When W(110) on Ta-ended Ta2N(10−11) (ε-Fe2N structure) is calculated with r²SCAN+rVV10, the ideal work of separation is 5.07 J/m^2, the work of adhesion (capped at twice the metal surface energy) is 5.07 J/m^2, the contact angle (CA) is 72.8 deg and the interfacial separation is 1.92 Å.
When PaNaN2 in R-3m is calculated with HSE, the calculated E_gap is 3.50 eV.
When the trigonal La2O3(0001)/cubic Lu2O3(110) heterojunction is calculated with r²SCAN+rVV10 with HSE06 band edges, the valence band offset ΔEv (positive if lower in Lu2O3) is 0.383 eV and the conduction band offset ΔEc (positive if lower in Lu2O3) is -0.0585 eV.
When the cubic NbIr3(100)/hexagonal InN(10-10) interface is calculated with r²SCAN+rVV10 (remark: this method failed a lab check: work of separation), the ideal work of separation is 3.21 J/m^2.
When the cubic CuBr(110)/cubic Ge(110) heterojunction is calculated with r²SCAN+rVV10 with HSE06 band edges, the valence band offset ΔEv (positive if lower in Ge) is -1.18 eV and the conduction band offset ΔEc (positive if lower in Ge) is 0.337 eV. When the interface of Ge with CuBr is measured, the valence band offset is 0.7 eV (in size, photoemission) and the conduction band offset is 1.6 eV (CuBr's edge is the higher, photoemission).
We ran r²SCAN+rVV10 on Fm-3m LiF(100) on P4/nmm SrHCl(001) and found that its ideal work of separation is 0.223 J/m^2, its shortest interatomic distance across the interface is 2.73 Å and its interface dipole barrier is -0.0322 eV.
When the orthorhombic LaInO3(001)/cubic Ge(110) heterojunction, fit 2 is calculated with r²SCAN+rVV10 with HSE06 band edges, the valence band offset ΔEv (positive if lower in Ge) is -2.69 eV and the conduction band offset ΔEc (positive if lower in Ge) is 0.986 eV.
We ran r²SCAN+rVV10 with HSE06 band edges on the hexagonal K3Sb(0001)/hexagonal Ba4Ta2O9(0001) heterojunction and found that its valence band offset ΔEv (positive if lower in Ba4Ta2O9) is 2.24 eV and its conduction band offset ΔEc (positive if lower in Ba4Ta2O9) is -2.49 eV.
When Fm-3m NaCl(100) on P-3m1 CaZn2As2(10-11) is calculated with r²SCAN+rVV10 with HSE06 band edges, the valence band offset ΔEv (positive if lower in CaZn2As2) is -4.56 eV and the conduction band offset ΔEc (positive if lower in CaZn2As2) is 0.911 eV.
We ran an estimate of the branch point (r²SCAN+rVV10) on Ga4PbO8 in C2/m and found that its branch-point energy relative to the valence band maximum is 2.90 eV.
We ran r²SCAN+rVV10 with HSE06 band edges on orthorhombic Cu3Al(100) deposited on cubic AlSb(111)B (remark: this method failed a lab check: a barrier's change between two metals on one substrate) and found that its electron barrier height is 1.12 eV and its hole barrier height is 0.434 eV.
When Al6NbZr in Cmmm is calculated with r²SCAN, the volume per atom is 16.6 Å³ per atom.
When BeSrSi2N4 in P-62c is calculated with r²SCAN, the formation energy from the elements is -1.44 eV/atom.
We ran r²SCAN+rVV10 on the tetragonal MgF2(101)/tetragonal SnO2(101) interface, fit 2 and found that its ideal work of separation is 2.50 J/m^2, its shortest interatomic distance across the interface is 1.99 Å and its interface dipole barrier is -0.976 eV.
We ran r²SCAN+rVV10 on the hexagonal BeO(0001)A/rhombohedral Ba3P2O8(0001) interface and found that its ideal work of separation is 1.90 J/m^2, its shortest interatomic distance across the interface is 1.89 Å and its interface dipole barrier is 3.50 eV.
We ran r²SCAN+rVV10 with HSE06 band edges on tetragonal HfSiS(001) deposited on cubic BeS(100) (remark: this method failed a lab check: a barrier's change between two metals on one substrate) and found that its electron barrier height is 2.55 eV and its hole barrier height is 1.52 eV.
We ran r²SCAN+rVV10 with HSE06 band edges on W(110) [Im-3m] deposited on monoclinic LaTaO4(100) (remark: this method failed a lab check: a barrier's change between two metals on one substrate) and found that its electron barrier height is 0.516 eV and its hole barrier height is 4.48 eV.
When Pm-3m PaIr3(100) on Pm-3m SrTiO3(100) is calculated with r²SCAN+rVV10, the shortest interatomic distance across the interface is 2.61 Å and the interface dipole barrier is -0.422 eV.
We ran r²SCAN+rVV10 on the cubic LiBr(110)/rhombohedral KNdTe2(10-14) interface and found that its ideal work of separation is 0.375 J/m^2, its shortest interatomic distance across the interface is 2.81 Å and its interface dipole barrier is 0.0287 eV.
When the cubic K2O(111)/tetragonal Ca4As2O(101) heterojunction is calculated with r²SCAN+rVV10 with HSE06 band edges, the valence band offset ΔEv (positive if lower in Ca4As2O) is -1.42 eV and the conduction band offset ΔEc (positive if lower in Ca4As2O) is -0.0652 eV.
When the cubic NaF(100)/tetragonal Na4OI2(001) interface, fit 2 is calculated with r²SCAN+rVV10, the ideal work of separation is 0.172 J/m^2, the shortest interatomic distance across the interface is 2.83 Å and the interface dipole barrier is -0.255 eV.
When the junction between Si1−xGex (x = 0.28125) and Si, coherently strained to (001)-oriented Si0.875Ge0.125 is calculated with HSE06+SOC, the conduction band offset ΔEc (positive if lower in Si0.71875Ge0.28125) is -0.167 eV, the valence band offset ΔEv (positive if lower in Si) is 0.239 eV, the calculated bandgap of Si0.71875Ge0.28125 is 0.975 eV and the calculated bandgap of Si is 1.05 eV.
We ran r²SCAN+rVV10 with HSE06 band edges on cubic TaIr3(100) deposited on tetragonal MgH2(110) (remark: this method failed a lab check: a barrier's change between two metals on one substrate) and found that its electron barrier height is 1.94 eV and its hole barrier height is 2.94 eV.
We ran r²SCAN on BeTe(110) covered by TiN and found that its γ_int is 1.51 J/m^2.
We ran r²SCAN+rVV10 with HSE06 band edges on F-43m GaSb(110) on Immm CsO(013), fit 3 and found that its valence band offset ΔEv (positive if lower in CsO) is 0.185 eV and its conduction band offset ΔEc (positive if lower in CsO) is -2.43 eV.
We ran r²SCAN+rVV10 on F-43m ZnTe(111)B on P3121 Se(10-10) and found that its ideal work of separation is 0.328 J/m^2, its shortest interatomic distance across the interface is 2.43 Å and its interface dipole barrier is 1.04 eV.
We ran r²SCAN on Co3Fe4B2 in P4/mmm and found that its calculated E_gap is 0.00 eV.
We ran r²SCAN on ZnS(110) covered by La and found that its γ_int is -4.86 J/m^2.
When P63mc PbI2(0001) on R3m InSe(0001) is calculated with r²SCAN+rVV10, the ideal work of separation is 0.168 J/m^2, the shortest interatomic distance across the interface is 3.74 Å and the interface dipole barrier is -0.0597 eV.
When the hexagonal GaS(0001)/rhombohedral MoS2(0001) heterojunction is calculated with r²SCAN+rVV10 with HSE06 band edges, the valence band offset ΔEv (positive if lower in MoS2) is -0.426 eV and the conduction band offset ΔEc (positive if lower in MoS2) is 0.441 eV.
When Mn4Fe8AlB4 in P-4m2 is calculated with r²SCAN, the calculated E_gap is 0.00 eV.
When the orthorhombic GaO2H(100)/tetragonal Sr4P2O(101) heterojunction is calculated with r²SCAN+rVV10 with HSE06 band edges, the valence band offset ΔEv (positive if lower in Sr4P2O) is -4.72 eV and the conduction band offset ΔEc (positive if lower in Sr4P2O) is -1.10 eV.